First-principles data

PBEsol run on anatase titania, (100) biaxial strain, ε = -2% finished: lowest optical-branch frequency at the BZ center (negative for an imaginary mode) = 106.1 cm-1